Calculations on SrCaAg2Zn2 (space group P-3m1) with r2SCAN meta-GGA yield a CIELAB lightness of 86, a CIE a* of 0.00, a CIELAB b* of -4 and a CIE 1976 a,b chroma of 4.

With r2SCAN+U+rVV10, we obtain for CsLiMnCl6 (space group P312) a valence band effective density of states Nv at 300 K of 8.9e+20 cm^-3, a valence-band separation Ev1 − Ev2 within the VBM spin channel of 0.00 eV and an energy separation between the spin-up and spin-down valence-band maxima of 0.01 eV.